Computed values

LaVSn in P4/nmm
functional: r2SCAN meta-GGA
avg. Bader vol. (La): 26.7 Å3
avg. Bader vol. (V): 16.6 Å3
avg. Bader vol. (Sn): 38.8 Å3

Zn2Ga3Al4 in C2/m
functional: r2SCAN meta-GGA
avg. Bader vol. (Zn): 15.8 Å3
avg. Bader vol. (Ga): 18.7 Å3
avg. Bader vol. (Al): 14.1 Å3

Li2CuPuCl8 in P-1
functional: r2SCAN+U+rVV10
avg. Bader vol. (Li): 3.8 Å3
avg. Bader vol. (Cu): 11.1 Å3
avg. Bader vol. (Pu): 17.8 Å3
avg. Bader vol. (Cl): 29.7 Å3

Y3Co2In3 in C2/m
functional: r2SCAN meta-GGA
avg. Bader vol. (Y): 17.8 Å3
avg. Bader vol. (Co): 18.9 Å3
avg. Bader vol. (In): 30.3 Å3

YZrRu6B4 in Pmmm
functional: r2SCAN meta-GGA
avg. Bader vol. (Y): 14.2 Å3
avg. Bader vol. (Zr): 13.7 Å3
avg. Bader vol. (Ru): 15.8 Å3
avg. Bader vol. (B): 7.8 Å3

Ra3SrSn2O6 in P-3m1
functional: r2SCAN meta-GGA
avg. Bader vol. (Ra): 29.3 Å3
avg. Bader vol. (Sr): 15.2 Å3
avg. Bader vol. (Sn): 26.3 Å3
avg. Bader vol. (O): 16.3 Å3

YHf3F15 in P-1
functional: r2SCAN meta-GGA
avg. Bader vol. (Y): 11.5 Å3
avg. Bader vol. (Hf): 9.4 Å3
avg. Bader vol. (F): 13.8 Å3

CoNiP in Pnma
functional: r2SCAN meta-GGA
avg. Bader vol. (Co): 9.8 Å3
avg. Bader vol. (Ni): 9.5 Å3
avg. Bader vol. (P): 12.4 Å3

K4Cu4OCl10 in C2/c
functional: r2SCAN+U
avg. Bader vol. (K): 21.7 Å3
avg. Bader vol. (Cu): 11.6 Å3
avg. Bader vol. (O): 10.7 Å3
avg. Bader vol. (Cl): 32.7 Å3

Sc4NiRh2Pt in R-3m
functional: r2SCAN meta-GGA
avg. Bader vol. (Sc): 10.3 Å3
avg. Bader vol. (Ni): 19.1 Å3
avg. Bader vol. (Rh): 23.8 Å3
avg. Bader vol. (Pt): 25.5 Å3

Ba2MgUSe5 in Cmc21
functional: r2SCAN+rVV10
avg. Bader vol. (Ba): 27.2 Å3
avg. Bader vol. (Mg): 6.7 Å3
avg. Bader vol. (U): 21.1 Å3
avg. Bader vol. (Se): 36.9 Å3

BaCaAuSb in F-43m
functional: r2SCAN+rVV10
avg. Bader vol. (Ba): 26.1 Å3
avg. Bader vol. (Ca): 15.9 Å3
avg. Bader vol. (Au): 35.5 Å3
avg. Bader vol. (Sb): 43.9 Å3

ScRu2Be2 in P4/mbm
functional: r2SCAN meta-GGA
avg. Bader vol. (Sc): 9.5 Å3
avg. Bader vol. (Ru): 23.2 Å3
avg. Bader vol. (Be): 2.8 Å3

Na4SnCl6 in Cmcm
functional: r2SCAN meta-GGA
avg. Bader vol. (Na): 9.1 Å3
avg. Bader vol. (Sn): 22.5 Å3
avg. Bader vol. (Cl): 33.3 Å3

AgMnSeF2 in P4/mmm
functional: r2SCAN meta-GGA
avg. Bader vol. (Ag): 20.8 Å3
avg. Bader vol. (Mn): 9.2 Å3
avg. Bader vol. (Se): 25.4 Å3
avg. Bader vol. (F): 13.4 Å3

SrPd2Si2 in P4/nmm
functional: r2SCAN meta-GGA
avg. Bader vol. (Sr): 17.3 Å3
avg. Bader vol. (Pd): 21.2 Å3
avg. Bader vol. (Si): 16.5 Å3